Calculated properties

With LDA, we obtain for trigonal Sc2Ge2Te5 (P-3m1, no. 164) (P-3m1 order with 43% unlike pairs) (remark: doubtful: it includes the strain energy of another functional's geometry) an energy relative to the P-3m1 order with 29% unlike pairs of 12.59 meV/atom.